Calculated properties

## Ca46Sc3Al17 (space group P1)
r²SCAN results
states at Fermi level: 0.311 per eV per atom